* N-doped Σ5 (310)[001] symmetric tilt grain boundary in fcc Cu, 1.24 solute atoms per nm²: r²SCAN (remark: this method missed its lab check) impurity segregation energy at its preferred segregation site, relative to its preferred site in bulk copper (negative if bound) -0.92 eV
* glassy Ga<sub>2</sub>O<sub>3</sub>, O atom (bonded to 3 Ga; 3.17 Å from the defect) at an O vacancy holding one H (charge +1; as H on metal; the missing O was bonded to 3 Ga; nearest metals Ga at 1.7 Å, Ga at 2.0 Å, Ga at 2.0 Å, Ga at 2.9 Å and Ga at 3.1 Å): HSE06 on r2SCAN geometries (remark: such values missed their lab check; a learned potential made the glass) NQCC C_Q for ¹⁷O 5.36 MHz
* In-Zn-O in the amorphous phase (In:Zn at. ratio 5:1), O atom (bonded to 3 In and 1 Zn; to 2 In and 1 Zn without the defect; 3.54 Å from the defect) at an O vacancy (charge +2; the missing O was bonded to 4 In; nearest metals In at 2.3 Å, In at 2.5 Å, In at 2.6 Å, In at 2.7 Å and Zn at 3.2 Å): HSE06 on r2SCAN geometries (remark: such values missed their lab check; a learned potential made the glass) NQCC C_Q for ¹⁷O 4.16 MHz
* the gas-phase reaction AlCl(NH2)2 → Al(NH2)2 + Cl: a collision-limit estimate on r2SCAN-D4//PBE0-D3(BJ) (remark: not checked against measurements) log10 k<sub>∞</sub> (s⁻¹), upper bound, 200 °C -38.4, log10 k<sub>∞</sub> (s⁻¹), upper bound, 300 °C -28.8, log10 k<sub>∞</sub> (s⁻¹), upper bound, 400 °C -22.0
* adsorbate-free Si(100) with buckled Si-Si dimers in a p(2×2) arrangement, surface Si atom (bonded to 3 Si, and to Ga of the adsorbate; 0.1 Å below the adsorbate-free surface's top heavy atom) beside intact adsorbed GaMe3, coverage 0.85 per nm²: r2SCAN on r2SCAN+rVV10 geometries (remark: at best metastable, as a reacted form is lower) ground-state Bader charge of Si 0.25 e, Bader charge on Si in the core-hole state, including the charge of the hole -1.08 e
* the reaction SiH2OC(CH3)(CHC(CH3)(O))* → SiHOC(CH3)(CHC(CH3)(O))* + H* on Co/Si-terminated CoSi2(110): RPBE//rev-vdW-DF2 (remark: the top lies below the separated reactants or products) activation barrier relative to the adsorbed reactant 0.15 eV
* perovskite CaTiO<sub>3</sub> with 1 Al_Ti and 1 Ta_Ti substitutions in 8 formula units, lowest arrangement found, stress-free, space group P-1: r2SCAN+rVV10 (remark: not checked against measurements) fraction of O character at the top of the valence band 0.95, Ti character of the CBM 0.83, Ta character of the CBM 0.11
* Si nitride Si-N bond cleavage by OH⁻ (Si(OH)<sub>3</sub>-NH<sub>2</sub> cluster, aqueous phase), 1 further explicit water, etchant at 1 mol/L, associative path: LC-ωPBE-D3(BJ)/SMD//B3LYP-D4 (remark: this method missed its lab check; in ωB97M-V/SMD it lies below a neighboring minimum, so is no barrier from that side; with so few waters the separated reactants lie too high, so the etchant seems too reactive) relative Gibbs energy of the third transition state (hydrogen transfer, 25 °C, separated reactants = 0) -7.8 kJ/mol, Gibbs free energy change at 25 °C on going from the separated reactants to transition state 4 (breaking of the Si-N bond) -2.8 kJ/mol
* rutile TiO2 (P42/mnm), interstitial Ag, with the pure elements as reservoirs: r2SCAN with HSE06 band edges (remark: a lower state may be missing; the guest may have taken a host atom's site; not checked against measurements) formation energy with the Fermi level at midgap 3.27 eV, stable charge state q at midgap E<sub>F</sub> 1 e
* (0001) surface of β-Si<sub>3</sub>N<sub>4</sub> bearing 6.0 NH<sub>2</sub> and 6.0 NH per square nanometer, band of the symmetric N-H stretch of weakly hydrogen-bonded NH2 bonded to Si (3 modes per cell) at the reacting site before the step N-H* + Hf(OMe)4 → N-Hf(OMe)3* + MeOH, 1.5 nm² cell: r2SCAN+rVV10 (remark: such values missed their lab check in r2SCAN+rVV10; rough for a hydrogen-bonded group) Morse-corrected vibrational frequency 3340 cm-1
* Ru(acac)3* + O* → Ru(CH<sub>3</sub>C(O)CHC(CH<sub>2</sub>)O)(acac)2* + OH* on Ru(10-15), acac: acetylacetonate: rev-vdW-DF2 (remark: this method missed its lab check) energy barrier measured from the isolated adsorbed reactants 1.20 eV
* HF-mediated Ge–O cleavage of GeF<sub>3</sub>-OSiH<sub>3</sub> in water (cluster model for the oxide of SiGe), 3 further explicit waters, etchant at 1 mol/L, associative path: PBE0-D3(BJ)/SMD//B3LYP-D4 (remark: this method missed its lab check) Gibbs energy of activation at 25 °C taken as the largest increase from the reactants or any preceding minimum 37.8 kJ/mol, per-bond log10 TST rate (rate in s⁻¹) for 1 M etchant at T = 25 °C 6.2
* single-silanol-terminated (101) surface of α-cristobalite SiO<sub>2</sub> with a hydroxyl density of 4.9 nm⁻², etch step (*O)3ZrF + HF(g) → (*O)2ZrF2···*OH (HF adding across the Zr-O back bond; Zr in place of the reacting Si atom), 1.63 nm² cell: HSE06-D3(BJ)//r2SCAN+rVV10 (remark: r2SCAN+rVV10 missed its lab check on barriers; a lower adsorbed state, with the proton already passed, may exist; a lower path may exist) activation energy from the adsorbed state 0.38 eV
* CCHCHCHCC adsorbed on Mo(321): optB88-vdW//rev-vdW-DF2 (remark: the same calculation in rev-vdW-DF2 missed its lab check) formation energy ΔE<sub>f</sub> with respect to gaseous CH<sub>4</sub> and H<sub>2</sub> 4.61 eV
* C on B's site beside C on N's site in free-standing monolayer h-BN: HSE (remark: such sites, shapes and spins missed their lab check) M<sub>tot</sub> (spin only, q = +1) 1 μ_B, M<sub>tot</sub> (spin only, q = 0) 0.0 μ_B, M<sub>tot</sub> (spin only, q = -1) 1 μ_B
* the gas-phase dissociative electron attachment e⁻ + IrO2F2 → IrOF2 + O⁻: PBE0-D3(BJ)//ωB97X-D3(BJ) (remark: not checked against measurements) thermochemical threshold at 0 K 1.77 eV